DFT results

Q: What does r2SCAN give for ZnIrSbO6 [P42nm, no. 102] (at 300 K)?
A: The phonon frequency below which 50% of the heat is carried is 77 cm⁻¹ and the phonon frequency below which 90% of the heat is carried is 160 cm⁻¹.

Q: What does r²SCAN with spin–orbit coupling give for hole-type charge carriers in Mg2CdZnO4 [I-42m, no. 121]?
A: The S (600 K, doping 1e+18 cm⁻³) is 789 uV/K, the S (600 K, doping 1e+19 cm⁻³) is 591 uV/K, the S (600 K, doping 1e+20 cm⁻³) is 394 uV/K and the S (600 K, doping 1e+21 cm⁻³) is 209 uV/K.

Task: estimate the r2SCAN result for WAlB [Cmcm, no. 63].
Answer: B a-axis RMS displacement at 298 K 0.064 Å, root mean square displacement (RMSD) of B along the crystallographic b axis at 298 K 0.066 Å and rms displacement of B along c at 298 K 0.059 Å

Task: estimate the r²SCAN with spin–orbit coupling result for In2Te2S [Imm2].
Answer: undoped thermopower at 900 K with ∇T along a -493 uV/K, undoped b-axis Seebeck coefficient at 900 K -534 uV/K and undoped c-axis Seebeck coefficient at 900 K -408 uV/K

Task: estimate the r2SCAN result for BaY6Si3B6O24F2 [P3m1, no. 156].
Answer: wavenumber of the highest-lying longitudinal polar phonon 1240 cm⁻¹

Task: estimate the r²SCAN with spin–orbit coupling result for Ag2SnSeS2 [Cmc21] (remark: The undoped crystal's own electrons and holes change the coefficient by 10 μV/K or more up to 10¹⁹ per cm³ at 600 K and up to 10²⁰ at 900 K, and the second set's often at heavier doping and lower temperature too. Those values, of which some even have their sign reversed, hang on the gap, and on giving electrons and holes the same relaxation time. r2SCAN usually makes a gap too narrow. HSE06 gives these bands a gap of 1.04 eV).
Answer: relaxation-time-normalized electrical conductivity of the undoped crystal at 300 K 0.00038 ×10¹⁸ per Ω m s, relaxation-time-normalized electrical conductivity of the undoped crystal at 600 K 0.085 ×10¹⁸ per Ω m s and relaxation-time-normalized electrical conductivity of the undoped crystal at 900 K 0.58 ×10¹⁸ per Ω m s

Task: estimate the r²SCAN+rVV10 result for V2O5 [Pnma].
Answer: % change in a per 1% change in cell volume 0.26, Δb/b (%) per 1% ΔV/V 0.05 and percent expansion of the c axis for 1% volume expansion 0.69

Q: What does r2SCAN give for Cu2MnInS4 [I-42m, no. 121] (at 300 K) (remark: metallic, and in good metals electrons carry most of the heat; the lattice part leaves out scattering by electrons, so may be too high)?
A: The intragranular κ_lat along the a axis (grain size 100 nm) is 4.9 W m⁻¹ K⁻¹, the intragrain lattice thermal conductivity along b for a grain size of 100 nm is 4.9 W m⁻¹ K⁻¹ and the c-axis κph within one 100 nm crystallite is 4.2 W m⁻¹ K⁻¹.

Q: What does HSE06 with spin–orbit coupling give for CaSn5Te6 [C2/m, no. 12]?
A: The intrinsic Seebeck coefficient at 300 K is 124 uV/K, the intrinsic Seebeck coefficient at 600 K is 72 uV/K and the intrinsic Seebeck coefficient at 900 K is 42 uV/K.

Task: estimate the r2SCAN result for ordered Mg0.25Zn0.75S [I-42m, no. 121].
Answer: highest phonon frequency ω_max 395 cm⁻¹, frequency of the uppermost LO branch as q → 0 395 cm⁻¹, ⟨ωph⟩ 223 cm⁻¹, Debye temperature ΘD based on the mean phonon frequency ⟨ω⟩ 427 K, largest phonon DOS gap 39 cm⁻¹ and zero-point vibrational energy 41.4 meV/atom

Task: estimate the r2SCAN result for InSbS4 [Imma, no. 74].
Answer: In phonon band center 117 cm⁻¹, Sb phonon band center 147 cm⁻¹ and S phonon band center 239 cm⁻¹

Task: estimate the r2SCAN result for orthorhombic BeSiN2.
Answer: αe 0.840, stabilisation energy of the electron polaron 109 meV, effective mass of the electron polaron 0.57 m0, Fröhlich coupling constant α for holes 1.70, binding energy E_pol of a hole polaron 223 meV and polaron mass for holes 2.9 m0